Compound & Symmetry & Functional & Bulk modulus K [GPa] \\
\hline
V4ZnCuC2 & P-6m2 & DFT-PBEsol & 183 \\
Cs2Na2MgZnO4 & C2 & MACE-MPA-0 (machine-learned potential) & 43 \\